Computed values

SOGGA gives AgNS3 [R3m, no. 160] a calculated band gap of 0.00 eV.

DFT-HSE06 gives Ga3AlSbAs3 [P3m1, no. 156] a bulk modulus of 67 GPa.

PBEsol+D3(BJ) gives K3Cu3P2 [R-3m, no. 166] a calculated smallest direct gap of 1.085 eV.

DFT-PBEsol gives Ba3NAs [P63/mmc] an energy of formation of -0.88 eV per atom.

BEEF-vdW gives HfNbPtS6 [P3m1] (on the lattice of HfTiPtS6) a density of states within about 0.2 eV of the Fermi level of 0.284 states/eV per atom.

DFT-r2SCAN gives Sr3PbO4 [Amm2] (+1.5% biaxial strain in the (100) plane) a calculated band gap of 2.39 eV.

vdW-DF3-opt2 gives ScPt2Ga4 [R-3m, no. 166] an energy of formation of -0.73 eV per atom.

DFT (LDA) predicts that LaPd4Zn [Cmmm] has an energy of formation of -0.70 eV per atom.

rMS-RPBEl predicts that Sc3AlN4 [Pm-3m] (+4.5% biaxial strain in the (001) plane) has a calculated band gap of 0.64 eV.

DFT-PBEsol predicts that PbGeSTe [Cm, no. 8] (remark: without LO-TO splitting) has a top optical phonon of 233 cm⁻¹.

DFT-HSE06 predicts that GdIr2Si2 [I4/mmm] (-2% biaxial strain in the (001) plane) has a calculated band gap of 0.00 eV.

DFT-PBEsol predicts that Na2InYIBr5 [P1, no. 1] has a shear modulus (Hill average) of 5.09 GPa, a Young's modulus (Hill average) of 13.79 GPa, a Poisson's ratio (Hill average) of 0.355, a longitudinal speed of sound in a polycrystal of 2.430 km/s and a transverse speed of sound in a polycrystal of 1.152 km/s.

DFT (LDA) gives Fe2PdPt [I-4m2, no. 119] a density of states within about 0.4 eV of the Fermi level of 1.073 states/eV per atom, a spin polarisation near the Fermi level of -57.04 % and a largest spin moment on one atom of 2.822 μB.

DFT-HSE06 predicts that Tl2PdClBr3 [Amm2, no. 38] has a lattice constant a of 4.402 Å, a lattice constant b of 10.42 Å, a lattice constant c of 10.76 Å, a density of 5.322 g/cm³, a mean distance to the nearest neighbour of 2.673 Å and a mean distance from Tl to its 8 nearest neighbours of 3.452 Å.

DFT-PBEsol predicts that Be2PN3 [Cmc2_1, no. 36] (+1.5% axial strain in the [001] direction) has an energy relative to the unstrained cell of 2.908 meV/atom and a uniaxial stress, positive in tension of 7.910 GPa.

DFT-PBEsol predicts that Zr2CrN [R-3m] has a volume of 15.0 Å³ per atom.

PET-OMat-S (machine-learned potential) gives HfV5Sn2 [P-4m2] (remark: without LO-TO splitting) a top optical phonon of 291 cm⁻¹.

DFT-PBEsol predicts that LaGaCO [R-3m, no. 166] (remark: without LO-TO splitting) has a top optical phonon of 636 cm⁻¹.

DFT-r2SCAN gives Ca4Ag3AuP4 [Imm2, no. 44] an energy of formation of -0.89 eV per atom.

PBE0-1/3+SOC gives CsRbGe2F6 [Pm, no. 6] a calculated smallest direct gap of 6.280 eV.

vdW-DF3-opt1 gives HfVSnS6 [R3, no. 146] a calculated band gap of 0.00 eV.

DFT-HSE06 gives La2PtAl3 [R-3m, no. 166] (at p = 1 GPa) a calculated band gap of 0.00 eV.

MS-B86bl gives ZrTiAg [I4mm, no. 107] a density of states within about 0.2 eV of the Fermi level of 0.572 states/eV per atom and a mean Fermi velocity of 3.524 10⁵ m/s.

PET-MAD-S 1.6 (machine-learned potential) gives Ta5Pt [C2/m] an energy of formation of -0.25 eV per atom.

DFT-PBEsol predicts that TiAuGa [F-43m] has a bulk modulus of 133 GPa.

mBEEF gives YCo4Ga [F-43m, no. 216] a volume of 13.8 Å³ per atom.

DFT-PBEsol gives Ni2CuZn4 [I4/mmm, no. 139] (remark: without LO-TO splitting) a top optical phonon of 279 cm⁻¹.

TM predicts that Zr5TaIr2 [P-4m2, no. 115] (using the Ti5TaIr2 cell parameters) has a density of states within about 0.2 eV of the Fermi level of 0.861 states/eV per atom.

DFT-r2SCAN gives KLiNb2O6 [R3, no. 146] (remark: doubtful: the cell and its end members may not have kept one structure) an energy of mixing from LiNbO3 and KNbO3 in the R3c structure of 57.15 meV/atom.

DFT-PBEsol predicts that Ga2B2N2SbAs [Cm] has a volume of 13.8 Å³ per atom.

HLE17 gives Na3PTe4 [I-43m, no. 217] a calculated smallest direct gap of 0.301 eV.

LC-ωPBE gives Zn3Se2Te [Imm2, no. 44] a calculated smallest direct gap of 6.692 eV.